Calculated properties

| Formula | Space group | Case | Functional | Remark | WF [eV] |
|---|---|---|---|---|---|
| tetragonal CuAuPt₄ | P4/mmm | (101) surface plane, 10.7 Å thick | PBEsol | - | 5.27 |
| hexagonal HfLaGe₃ | P6₃/mmc | (112̄0) surface plane, 6.4 Å thick | r2SCAN | - | 4.28 |
| Mg5HfAg4 | P4/mmm | (110) surface, 8.9 Å film | r²SCAN+SOC | - | 3.91 |
| YSc2Te4 | - | (001) film, about 13 Å thick (on the ordered crystal's own axes), with S for the outermost Te | PBEsol | - | 4.54 |
| tetragonal Au₄Fe | I4/mmm | (001) surface plane, 9.9 Å thick | HSE06 | doubtful | 4.98 |
| Sn₂NiAuBa | - | thin film exposing the (100) face, approximately 9 Å thick, indexed in the unit cell of the ordered structure | optB86b-vdW | - | 3.84 |
| tetragonal Nb₄O₅ | P4₂/nmc | (001) surface plane, 4.8 Å thick | PBEsol | - | 4.05 |
| Y3InS | Cmcm | (100) surface, 7.8 Å film | HSE06 | - | 2.96 |
| tetragonal ZnPdTi₂ | I4/mmm | (100) surface plane, 5.8 Å thick | mBEEF | - | 4.03 |
| hexagonal Au₄LaBa | P6/mmm | (112̄0) surface plane, 9.5 Å thick | PBEsol | - | 3.47 |
| tetragonal IrMgGe | P4/nmm | (100) surface plane, 12.2 Å thick | TM | doubtful: the k-mesh, or the interpolation on it, may be too coarse | 4.27 |
| monoclinic Nb₂TaHf₃C₆ | C2/m | (010) surface plane, 4.8 Å thick | rev-vdW-DF2 | - | 4.07 |
| monoclinic Sc₆GeS₅ | C2/m | (010) surface plane, 5.5 Å thick | r²SCAN+SOC | - | 2.72 |
| Fr3As | P63/mmc | (0001) surface, 17.0 Å film | HSE06 | doubtful | 1.75 |
| CeSbTe | - | thin film exposing the (001) face, around 9 Å in thickness | r2SCAN | - | 4.98 |
| V₂PtTe₆ | - | As(Te) (next to 1 Pt and 2 V) in a sheet, 1/18 substitution | r2SCAN | - | 5.07 |
| O3-NaTiS2 | R-3m | (11-20) surface, 10.4 Å film | PBEsol | - | 3.63 |
| Pt5Pd | P4/mmm | (110) surface, 7.8 Å film | PBEsol | - | 5.64 |
| orthorhombic NiRu₂Mo | Imm2 | (100) surface plane, 6.8 Å thick | r2SCAN | - | 4.39 |
| Ge₂AlTaO₆ | - | Cu(Ge) in a sheet, 1/6 substitution | LDA | - | 6.03 |
| TeSeF | P-1 | sheet, 3 layers | r²SCAN+D3(BJ) | - | 5.43 |
| tetragonal AlPd₈ | I4/mmm | (001) surface plane, 3.9 Å thick | SG4 | - | 4.89 |
| rhombohedral ordered ScSe₀.₅S₀.₅ | R3m | (112̄0) surface plane, 7.3 Å thick | WC | doubtful | 3.31 |
| hexagonal AlAu | P6₃/mcm | (0001) surface plane, 7.1 Å thick | r2SCAN | - | 4.65 |
| tetragonal NiCo₂W | I4̄m2 | (100) surface plane, 3.5 Å thick | HSE12s | - | 4.36 |
| orthorhombic Ag₂Mg₅Ca | Immm | (010) surface plane, 13.0 Å thick | mBEEF | - | 3.47 |
| BaInGa2Ge | C2 | (100) surface, 7.2 Å film | HISS+SOC | doubtful | 3.84 |
| monoclinic TiZr₂HfN₄ | C2/m | (010) surface plane, 7.9 Å thick | PBEsol | - | 3.19 |
| Au2In6Sn | P-3m1 | (10-10) surface, 8.0 Å film | HSE06 | - | 4.04 |
| trigonal Ti₆NO₂ | P3̄1m | (112̄0) surface plane, 5.1 Å thick | PBEsol | - | 3.48 |
| orthorhombic Sn₄NiLa₂ | Amm2 | (010) surface plane, 6.8 Å thick | HSE06 | - | 3.80 |
| tetragonal AlNiRuNb | I4̄m2 | (100) surface plane, 8.0 Å thick | SCAN+rVV10 | - | 4.50 |